| Compound | Symmetry | Method | Remark | Result |
|---|---|---|---|---|
| BaBi2O4 | Cmcm | SCAN+rVV10 | - | hole effective mass (harmonic mean over directions) 1.298 m0 |
| LiK2BiCl6 | R3 | r²SCAN | - | hole effective mass (harmonic mean over directions) 2.096 m0 |
| MgO3Si | R32, no. 155 | TASK | - | hole effective mass (harmonic mean over directions) 2.960 m0 |
| CsLiS | P-6m2, no. 187 | TASK | doubtful | hole effective mass (harmonic mean over directions) 1.642 m0 |
| BrCl2Cs3I3K3 | Cm, no. 8 | r²SCAN | doubtful | hole effective mass (harmonic mean over directions) 1.662 m0 |
| RaPbSe2 | R-3m | SOGGA | - | hole effective mass (harmonic mean over directions) 0.501 m0; Voigt–Reuss–Hill shear modulus 22.14 GPa; Hill Young's modulus EH 57.18 GPa; C11 72.40 GPa; C12 24.14 GPa |
| H6K2MgZn | Fm-3m, no. 225 | GGA-PBEsol | doubtful: the gap is so narrow that the bands may be inverted | hole effective mass (harmonic mean over directions) 0.442 m0 |
| NbO8Si2Y | I-4, no. 82 | SCAN+rVV10 | - | hole effective mass (harmonic mean over directions) 1.580 m0 |
| S2Se2SnZr | Imm2, no. 44 | MS0 | - | hole effective mass (harmonic mean over directions) 0.370 m0 |
| Bi2O7Sn2 | C2/m, no. 12 | r²SCAN | - | hole effective mass (harmonic mean over directions) 1.588 m0 |
| Mg4TeS2Se | Pmm2 | optB88-vdW | doubtful | hole effective mass (harmonic mean over directions) 0.675 m0 |
| KNa2RbS2 | P4mm, no. 99 | SOGGA11 | doubtful | hole effective mass (harmonic mean over directions) 2.270 m0 |
| Al2GaInN4 | P-42m, no. 111 | r²SCAN | - | hole effective mass (harmonic mean over directions) 0.515 m0 |
| BaScAgTeSe2 | Cmc21 | r2SCAN+D3(BJ)-ATM | - | hole effective mass (harmonic mean over directions) 0.503 m0; BaScAgSe3–BaScAgTe3 mixing energy (Cmcm endmembers as reference) 5.037 meV atom⁻¹ |
| Ga2SSe2 | Imm2, no. 44 | LDA | doubtful | hole effective mass (harmonic mean over directions) 0.946 m0 |
| Ga5InP6 | P31m, no. 157 | SCAN+rVV10 | - | hole effective mass (harmonic mean over directions) 0.263 m0 |
| BaBiLi | P-6m2, no. 187 | rev-vdW-DF2 | - | hole effective mass (harmonic mean over directions) 0.081 m0; Voigt–Reuss–Hill shear modulus 19.22 GPa; Hill Young's modulus EH 46.65 GPa; C11 59.12 GPa; C12 14.99 GPa |
| AsCsNa2 | Fm-3m, no. 225 | SCAN | - | hole effective mass (harmonic mean over directions) 0.296 m0 |
| Cu2ZnSiS3Se | Cm | r2SCAN+SOC | - | hole effective mass (harmonic mean over directions) 0.587 m0 |
| MgSSe5Zn5 | Pm, no. 6 | LDA | - | hole effective mass (harmonic mean over directions) 0.255 m0 |
| GaLiPtZr | F-43m, no. 216 | SCAN+rVV10 | doubtful | hole effective mass (harmonic mean over directions) 0.695 m0 |
| SrPbBr4 | P4/mmm | r²SCAN | doubtful | hole effective mass (harmonic mean over directions) 0.990 m0 |
| Hg2PbSTe3Zn | Pmm2, no. 25 | r²SCAN | - | hole effective mass (harmonic mean over directions) 1.111 m0; largest normal-mode wavenumber at the simulation cell's Brillouin-zone center 207.9 cm^-1; PbHg2ZnTe4–PbHg2ZnS4 mixing energy (Pmm2 endmembers as reference) 13.86 meV atom⁻¹ |
| AsInO4 | Cmmm, no. 65 | mBJ | - | hole effective mass (harmonic mean over directions) 1.924 m0 |
| As2Ga4InP3 | R3m, no. 160 | r²SCAN | - | hole effective mass (harmonic mean over directions) 0.194 m0 |
| F2Sr2Te2Zn | P-4m2, no. 115 | GGA-PBEsol | doubtful | hole effective mass (harmonic mean over directions) 0.541 m0 |
| Al2NbO8Ta | Immm, no. 71 | r²SCAN | - | hole effective mass (harmonic mean over directions) 1.646 m0; largest normal-mode wavenumber at the simulation cell's Brillouin-zone center 854.0 cm^-1 |
| AgLuSe3Sr | C2/m, no. 12 | GGA-PBEsol | - | hole effective mass (harmonic mean over directions) 0.282 m0; Voigt–Reuss–Hill shear modulus 27.48 GPa; Hill Young's modulus EH 71.02 GPa; largest normal-mode wavenumber at the simulation cell's Brillouin-zone center 188.8 cm^-1; Poisson's ratio νH in the Hill approximation 0.292; longitudinal wave velocity of the polycrystalline aggregate 3.699 km s⁻¹ |
| Li2SnGeSe2S2 | Fmm2 | EV93 | - | hole effective mass (harmonic mean over directions) 0.563 m0 |
| Ca2Cl2Te | P-3m1, no. 164 | GGA-PBEsol | doubtful | hole effective mass (harmonic mean over directions) 0.583 m0 |
| CaClI | C2/m, no. 12 | HSE06+D3(BJ) | doubtful | hole effective mass (harmonic mean over directions) 1.121 m0 |
| Ge4N8SiSn | Pm, no. 6 | r2SCAN+D3(BJ)-ATM | doubtful | hole effective mass (harmonic mean over directions) 4.524 m0 |